Computed values

We ran DFT-r2SCAN on the Σ5(310)[001] symmetric tilt GB in fcc Al and found that its shortest Al-Al distance is 2.57 Å.